Calculated properties

compound	space group	system	functional	remark	computed VBM–CBM gap [eV]	experiment
Nb4B2SnTe	P-6m2	-	HSE06	-	0.00	-
Sc2HfCu2	P-3m1	-	HSE06	-	0.00	-
Pt2ZrS5Se	P3m1	-	r2SCAN+D3(BJ)	-	0.45	-
Ag2LiMg4	R-3m	with the lattice vectors of Mg4PdAg2	r2SCAN+SOC	-	0.00	-
fcc copper	-	-1% uniaxial deformation along [001]	r²SCAN	-	0.00	unstrained Cu (Fm-3m): band gap 0 eV (a metal, no gap)
Er2Ba2O5	C2/m	+2.25% (010) biaxial strain	HSE06	-	4.68	-
Cs3NaMo2O8	P-3m1	-	r²SCAN	-	4.99	-
Pt10RhIr	C2/m	+4.5% (001) biaxial strain	LDA	-	0.00	-
Al4MgSr	P6/mmm	+2% uniaxial deformation along [11-20]	SCAN	-	0.00	-
Sc2S2O6ClF	Pm	-	PBEsol	-	3.65	-
Cu2HgSnS2Te2	Fmm2	-	HSE06	doubtful	0.37	-
Ga2BP3	I-4m2	with the lattice vectors of Al2BP3	mBJ	-	1.50	-